{"formula": "GaHf2Ge", "sg": "P21/m", "xc": "r²SCAN", "ρ [g/cm^3]": 11.39, "energy relative to the most stable decomposition products [meV atom⁻¹]": -16, "cohesive energy (E_coh) [eV per atom]": 5.56, "electronic DOS g(EF) [per eV per atom]": 0.35}
{"formula": "YMoO3", "sg": "Pnma", "xc": "r²SCAN", "ρ [g/cm^3]": 6.37, "energy relative to the most stable decomposition products [meV atom⁻¹]": 148, "cohesive energy (E_coh) [eV per atom]": 6.46}
{"formula": "NiGe", "sg": "Pm-3m", "xc": "r²SCAN", "ρ [g/cm^3]": 8.63, "energy relative to the most stable decomposition products [meV atom⁻¹]": 305, "cohesive energy (E_coh) [eV per atom]": 4.21, "electronic DOS g(EF) [per eV per atom]": 0.46}
{"formula": "W3B2", "sg": "P4/mbm", "xc": "LDA", "ρ [g/cm^3]": 17.04, "energy relative to the most stable decomposition products [meV atom⁻¹]": 33, "electronic DOS g(EF) [per eV per atom]": 0.39}
{"formula": "Ba4O3", "sg": "Pm-3m", "xc": "r²SCAN", "ρ [g/cm^3]": 5.74, "energy relative to the most stable decomposition products [meV atom⁻¹]": 85, "cohesive energy (E_coh) [eV per atom]": 4.67, "electronic DOS g(EF) [per eV per atom]": 0.30}
{"formula": "1T-tantalum carbosulfide", "xc": "vdW-DF-cx", "ρ [g/cm^3]": 9.26, "energy relative to the most stable decomposition products [meV atom⁻¹]": 18, "electronic DOS g(EF) [per eV per atom]": 0.26}
{"formula": "AlZn2AgSe4", "sg": "I-4", "xc": "r2SCAN+rVV10", "ρ [g/cm^3]": 5.17, "energy relative to the most stable decomposition products [meV atom⁻¹]": 20, "cohesive energy (E_coh) [eV per atom]": 3.38}
{"formula": "La5C2Cl9", "sg": "P-1", "xc": "r²SCAN", "ρ [g/cm^3]": 4.31, "energy relative to the most stable decomposition products [meV atom⁻¹]": -29, "cohesive energy (E_coh) [eV per atom]": 5.21}
{"formula": "GdMg2Rh", "sg": "Cmcm", "xc": "r²SCAN", "ρ [g/cm^3]": 5.93, "energy relative to the most stable decomposition products [meV atom⁻¹]": 23, "cohesive energy (E_coh) [eV per atom]": 3.67, "electronic DOS g(EF) [per eV per atom]": 0.53}
{"formula": "Ir2Si3", "sg": "P63/mmc", "xc": "r²SCAN", "ρ [g/cm^3]": 10.24, "energy relative to the most stable decomposition products [meV atom⁻¹]": 111, "cohesive energy (E_coh) [eV per atom]": 6.22, "electronic DOS g(EF) [per eV per atom]": 0.29}
{"formula": "Ba2ZrF8", "sg": "Pnma", "xc": "r²SCAN", "ρ [g/cm^3]": 5.31, "energy relative to the most stable decomposition products [meV atom⁻¹]": -22, "cohesive energy (E_coh) [eV per atom]": 5.74}
{"formula": "BaPt2O6", "sg": "P-31m", "xc": "r²SCAN", "ρ [g/cm^3]": 7.50, "energy relative to the most stable decomposition products [meV atom⁻¹]": 45, "cohesive energy (E_coh) [eV per atom]": 4.53, "electronic DOS g(EF) [per eV per atom]": 0.08}
{"formula": "FeIn3", "sg": "P42/mnm", "xc": "r2SCAN+rVV10", "ρ [g/cm^3]": 7.76, "cohesive energy (E_coh) [eV per atom]": 3.16, "electronic DOS g(EF) [per eV per atom]": 0.22}
{"formula": "IrSi29N40", "sg": "P1", "xc": "r²SCAN", "ρ [g/cm^3]": 3.55, "energy relative to the most stable decomposition products [meV atom⁻¹]": 69, "cohesive energy (E_coh) [eV per atom]": 5.94}
{"formula": "SnZrO3", "sg": "R-3", "xc": "r²SCAN", "ρ [g/cm^3]": 4.70, "energy relative to the most stable decomposition products [meV atom⁻¹]": 136, "cohesive energy (E_coh) [eV per atom]": 6.16}
{"formula": "MoCd8Hg7Se8S8", "sg": "P1", "xc": "r2SCAN+rVV10", "ρ [g/cm^3]": 6.35, "energy relative to the most stable decomposition products [meV atom⁻¹]": 142, "cohesive energy (E_coh) [eV per atom]": 2.56, "electronic DOS g(EF) [per eV per atom]": 0.08}
{"formula": "TlCaF3", "sg": "R3m", "xc": "r²SCAN", "ρ [g/cm^3]": 5.64, "energy relative to the most stable decomposition products [meV atom⁻¹]": 38, "cohesive energy (E_coh) [eV per atom]": 4.62}
{"formula": "BaNa2Si4", "sg": "Ima2", "xc": "r²SCAN", "ρ [g/cm^3]": 2.67, "energy relative to the most stable decomposition products [meV atom⁻¹]": -5, "cohesive energy (E_coh) [eV per atom]": 3.51}
{"formula": "La5Te4I", "sg": "I4/m", "xc": "r2SCAN+rVV10", "ρ [g/cm^3]": 6.56, "energy relative to the most stable decomposition products [meV atom⁻¹]": 27, "cohesive energy (E_coh) [eV per atom]": 4.97, "electronic DOS g(EF) [per eV per atom]": 0.68}
{"formula": "Te3SeO8", "sg": "P-1", "xc": "r2SCAN+rVV10", "ρ [g/cm^3]": 5.60, "energy relative to the most stable decomposition products [meV atom⁻¹]": -5, "cohesive energy (E_coh) [eV per atom]": 3.77}
{"formula": "Y4IrCu3", "sg": "Im-3m", "xc": "r²SCAN", "ρ [g/cm^3]": 7.50, "energy relative to the most stable decomposition products [meV atom⁻¹]": 32, "cohesive energy (E_coh) [eV per atom]": 4.82, "electronic DOS g(EF) [per eV per atom]": 0.68}
{"formula": "KPbIO6", "sg": "P312", "xc": "r²SCAN", "ρ [g/cm^3]": 5.16, "energy relative to the most stable decomposition products [meV atom⁻¹]": 14, "cohesive energy (E_coh) [eV per atom]": 3.29}
{"formula": "beta-magnesium sulphate", "xc": "r²SCAN", "ρ [g/cm^3]": 2.95, "energy relative to the most stable decomposition products [meV atom⁻¹]": 5, "cohesive energy (E_coh) [eV per atom]": 4.76, "expt.": "MgSO4 (phase not stated): density 2.96 g/cm³, cohesive energy 2708.1 kJ/mol (298 K)"}
{"formula": "AlPt2Th", "sg": "P63/mmc", "case": "spin polarization neglected", "xc": "r²SCAN", "ρ [g/cm^3]": 13.42, "cohesive energy (E_coh) [eV per atom]": 6.47, "electronic DOS g(EF) [per eV per atom]": 0.603}